{"compound": "As1 Bi1 Cd2 O6", "space_group": "Cmc2_1", "method": "DFT-PBEsol", "formation energy [eV per atom]": -1.29}
{"compound": "Ni7 P2 Ta1 (118)", "space_group": "I4/mmm", "system": "nonmagnetic calculation", "method": "DFT-r2SCAN", "surface energy [J/m²]": 1.69}
{"compound": "α-silver orthovanadate", "method": "DFT-HSE06", "calculated band gap [eV]": 2.04}
{"compound": "Au2 Ca1 (121)", "space_group": "Imma", "method": "DFT-r2SCAN", "surface energy [J/m²]": 0.71}